Computed values

HSE predicts that Sr₃NbFe₂S₉ in P3̄m1 has a net moment of 0.7 μB per atom.
HSE predicts that Hf₃Zr₂MnGaSb₂ in Amm2 (spins alternating (100) planes) has a net moment of 0.0 μB per atom.